First-principles data

Q: What does PW6B95-D3(BJ)//ωB97X-D3(BJ) give for the gas-phase oxidative addition IrCp(CO) + GeH4 → IrH(GeH3)Cp(CO) (remark: the same calculation in ωB97M-V missed its lab check on activation energies; strong spin-orbit coupling is left out)?
A: The activation enthalpy at 298 K (from separated reactants, triplet path) is 6.9 kJ/mol.

Task: estimate the r2SCAN-D4//ωB97X-D3(BJ) result for the gas-phase oxidative addition IrCl(CO)3 + CH3CH2I → Ir(C2H5)ClI(CO)3 (remark: the same calculation in ωB97M-V missed its lab check on activation energies; backside and radical paths weren't searched).
Answer: activation enthalpy at 298 K (from separated reactants, singlet path) 121.3 kJ/mol

Q: What does ωB97M-V//ωB97X-D3(BJ) give for the gas-phase ligand exchange Si(CH2CH3)2(CH3)2 + Zn(C2H5)2 → Si(CH2CH3)3(CH3) + Zn(C2H5)(CH3) (remark: not checked against measurements)?
A: The activation enthalpy at 298 K (from separated reactants, singlet path) is 209.0 kJ/mol.

Q: What does PBE0-D3(BJ)//ωB97X-D3(BJ) give for the gas-phase ligand exchange MoH2Cl2 + BH3 → MoH3Cl + BH2Cl (remark: not checked against measurements; the saddle lies below the separated products)?
A: The activation enthalpy at 298 K (from separated reactants, triplet path) is -44.7 kJ/mol.

Q: What does PBE0-D3(BJ)//ωB97X-D3(BJ) give for the gas-phase protolysis Si(CH3)3(N(CH3)2) + CH3SH → Si(CH3)2(N(CH3)2)(SCH3) + CH4 (remark: the same calculation in ωB97M-V missed its lab check on activation energies)?
A: The activation enthalpy at 298 K (from separated reactants, singlet path) is 182.9 kJ/mol.

Q: What does PBE0-D3(BJ)//ωB97X-D3(BJ) (ωB97X-V for some structures) give for the vapor-phase conversion of MoF$_5$ to Mo(N(CH$_3$)$_2$)F$_4$ by ligand exchange with SiH$_3$N(CH$_3$)$_2$ (byproduct SiH$_3$F) (remark: not checked against measurements)?
A: The activation enthalpy at 298 K (from separated reactants, doublet path) is -57.2 kJ/mol.

Task: estimate the PBE0-D3(BJ)//ωB97X-D3(BJ) result for the gas-phase reaction TiCl$_2$F$_2$ + HF → TiClF$_3$ + HCl (remark: the same calculation in ωB97M-V missed its lab check on activation energies).
Answer: activation enthalpy at 298 K (from separated reactants, singlet path) 20.2 kJ/mol

Task: estimate the ωB97M-V//ωB97X-D3(BJ) result for the gas-phase reaction HfCl$_4$ + CH$_3$SH → Hf(CH$_3$S)Cl$_3$ + HCl (remark: this method missed its lab check on activation energies; the saddle lies below the separated products).
Answer: activation enthalpy at 298 K (from separated reactants, singlet path) 61.1 kJ/mol

Task: estimate the PW6B95-D3(BJ)//ωB97X-D3(BJ) result for the gas-phase protolysis TaF3I2 + HI → TaF2I3 + HF (remark: the same calculation in ωB97M-V missed its lab check on activation energies).
Answer: activation enthalpy at 298 K (from separated reactants, singlet path) 34.8 kJ/mol

Task: estimate the r2SCAN-D4//ωB97X-D3(BJ) result for the gas-phase insertion Ni(tmeda)Cl2 + SiF2 → Ni(SiClF2)(tmeda)Cl (tmeda: tetramethylethylenediamine) (remark: the same calculation in ωB97M-V missed its lab check on activation energies; spin-contaminated).
Answer: activation enthalpy at 298 K (from separated reactants, singlet path) 11.9 kJ/mol

Q: What does r2SCAN-D4//ωB97X-D3(BJ) give for the vapor-phase ligand metathesis of SnH$_3$(CH$_3$) with AlH$_3$ giving SnH$_4$ and AlH$_2$(CH$_3$) (remark: not checked against measurements)?
A: The activation enthalpy at 298 K (from separated reactants, singlet path) is 25.0 kJ/mol.

Task: estimate the ωB97M-V//ωB97X-D3(BJ) result for the gas-phase protolysis ScCp3 + CH3OH → Sc(CH3O)Cp2 + CpH (remark: this method missed its lab check on activation energies).
Answer: activation enthalpy at 298 K (from separated reactants, singlet path) -27.2 kJ/mol

Q: What does ωB97M-V//ωB97X-D3(BJ) give for the gas-phase abstraction Sc(acac)3 + CH3 → Sc(CH3C(O)CHC(CH2)O)(acac)2 + CH4 (acac: acetylacetonate) (remark: this method missed its lab check on activation energies)?
A: The activation enthalpy at 298 K (from separated reactants, doublet path) is 36.6 kJ/mol.

Task: estimate the PBE0-D3(BJ)//ωB97X-D3(BJ) result for the gas-phase protolysis PtH2(MeCp)(CH3) + H2 → PtH3(MeCp) + CH4 (remark: the same calculation in ωB97M-V missed its lab check on activation energies; part of the path wasn't followed, so the barrier may be higher).
Answer: activation enthalpy at 298 K (from separated reactants, singlet path) 168.6 kJ/mol

Q: What does ωB97M-V//ωB97X-D3(BJ) give for the gas-phase reaction WOCl$_3$I + HI → WOCl$_2$I$_2$ + HCl (remark: this method missed its lab check on activation energies)?
A: The activation enthalpy at 298 K (from separated reactants, singlet path) is 53.9 kJ/mol.

Q: What does PW6B95-D3(BJ)//ωB97X-D3(BJ) (ωB97X-V for some structures) give for the gas-phase protolysis Ru(acac)2(CO)2 + HCl → Ru(acac)Cl(CO)2 + Hacac (Hacac: acetylacetone (enol), acac: acetylacetonate) (remark: the same calculation in ωB97M-V missed its lab check on activation energies)?
A: The activation enthalpy at 298 K (from separated reactants, singlet path) is 67.0 kJ/mol.